DFT results

- Li2MgCl4 [Cmmm, No. 65], Mg-site Sb, on 1 of 4 sublattice sites: PBE0-1/3 (remark: doubtful) computed largest gap near E_F 3.139 eV
- RbC2N2I3 [Pmmn, No. 59]: DFT-LDA computed largest gap near E_F 2.965 eV, computed energy gap between occupied and unoccupied states 2.965 eV
- pyrite-type GeN2 [Pa-3]: DD-PBE0+SOC computed largest gap near E_F 3.826 eV, computed energy gap between occupied and unoccupied states 3.826 eV
- KGaSb4 [Pnma, No. 62]: HSE06 hybrid DFT computed largest gap near E_F 0.798 eV, computed energy gap between occupied and unoccupied states 0.798 eV